Calculated properties

At the HSE06 + transition-state theory with r2SCAN prefactors level, vacant O site in amorphous In–Ga–Zn oxide (In:Ga:Zn = 2:3:1) (simulation cell of 174 atoms, sample ID 4) (remark: a learned potential made the glass; not checked against measurements; corrected for the glass's own relaxation) shows an activation energy of the defect diffusion coefficient, charge +2, 100–400 °C of 1.22 eV and a log10 of the diffusion pre-exponential factor D0 in cm²/s, charge state +2, 100 to 400 °C of -1.0.
According to DFT-HSE06, the fluorine-fluorine pair (F_{O}–F_{O}) in polar orthorhombic hafnium oxide [Pca21, No. 29] (charge -1, spin 1/2, on the O site with 3 Hf at a mean 2.10 Å and the O site with 4 Hf at a mean 2.18 Å, about C1 symmetry, nucleus: Hf with 6 O at 2.09 to 2.26 Å, 3.19 Å from the atom with the most spin) (remark: this charge is never the stable one; the electron may be partly the host's own) has a net spin within the atom's Voronoi cell of 0.185 electrons, a local p-channel spin population (PAW-sphere projection) of 0.002 electrons and a d contribution to the site's PAW-sphere spin magnetisation of 0.137 electrons.
According to G0W0@ωB97X-D3(BJ)//ωB97X-D3(BJ), gaseous Ru(EtCp)Me(CO)2 (name: dicarbonyl(ethylcyclopentadienyl)(methyl)ruthenium) (remark: not checked against measurements) has an ionisation energy of occupied level 25, counted from the highest, degenerate levels grouped of 25.0 eV, an ionisation energy of occupied level 26, counted from the highest, degenerate levels grouped of 27.4 eV and an ionisation energy of occupied level 27, counted from the highest, degenerate levels grouped of 34.0 eV.
At the ωB97M-V/SMD//B3LYP-D4 level, the second transition state in the aqueous cleavage of the Hf-O bond of Hf(OH)3-OHf(OH)3 (a cluster model of HfO2) by two HF (3 further explicit waters, etchant at 1 mol/L, its parts already together, a path on which the metal first binds the new group; at this point: Hf-F forms) shows a Wiberg bond index (WBI) for the Hf-O bond to the departing group of 0.49, an IAO net charge q(Hf) of the central atom of 1.77 e, a q_IAO(leaving O) of -0.81 e and a WBI(Hf–F, forming) of 0.11.
At the r2SCAN+rVV10 level, the reaction O-ZrI3* + H2O → O-ZrI2(OH)* + HI (co-reactant's ligand exchange; following O-H* + ZrI4 → O-ZrI3* + HI; the grafted Zr is bonded to one O and one OH of the surface) on α-cristobalite SiO2(101) at a hydroxyl coverage of 4.9 nm⁻² (one OH per silanol Si) (calculated in a cell of 1.63 square nanometers) shows a TS bond length of the new Zr-O bond of 2.03 angstrom, a TS bond length of the new H-O bond of 1.05 angstrom, a TS bond length of the new H-I bond of 1.87 angstrom, an interatomic O-H distance at the TS for the shorter of two bonds that break of 1.29 angstrom, a transition-state O-H bond length, longer of the two bonds broken of 1.42 angstrom and a TS bond length of the scissile Zr-I bond of 4.14 angstrom.
According to DFT-r2SCAN, a Ga atom (bonded to 4 O; 3.59 Å from the defect) at an O vacancy holding one H (charge -1; as H on metal; the missing O was bonded to 3 Ga and 1 Zn; nearest metals Ga at 1.6 Å, Ga at 1.7 Å, Ga at 2.3 Å, Zn at 2.6 Å and Ga at 3.4 Å) in a-GaZnO (Ga:Zn = 5:1) (remark: not checked against measurements; a learned potential made the glass; metals trap two of the electrons; without the cell's charged background, about 0.2 eV higher per unit of positive charge; with the core hole its sign may differ) has a Ga 1s binding energy shift in the initial-state approximation, relative to the Ga mean in the pristine film of -0.22 eV and a Ga 1s binding energy shift in the initial-state approximation, relative to the same atom without the defect of 0.01 eV.
At the DD-PBE0 on HSE06 geometries level, the strontium-tantalum pair (Sr_{Zr}–Ta_{Zr}) in m-zirconia (charge -2, spin 1/2, about C1 symmetry, nucleus: Zr with 7 O at 1.99 to 2.32 Å, 3.92 Å from the atom with the most spin) (remark: hardly checked against measurements for such a metal; the isotropic part lacks core polarization) shows a ⁹¹Zr anisotropic hyperfine coupling constant b (A∥ = a + 2b) of 1.27 MHz.
According to r2SCAN+rVV10, BaTiO3 in the perovskite structure with 4 Nd and 4 Al substituting for Ba and Ti, respectively, per 8 f.u. (one SQS realization, cell and ions fully relaxed at 0 GPa, Cc, axes apc ≤ bpc ≤ cpc) (remark: not checked against measurements) has a lattice parameter a of 3.868 angstrom, a length of lattice vector b of 3.868 angstrom, a lattice parameter c of 3.881 angstrom, a V per formula unit of 58.05 Å3, a mean angle subtended at a shared anion by adjacent octahedral cations of 171.5 deg and a largest departure of a unit-cell angle from 90° of 0.1 deg.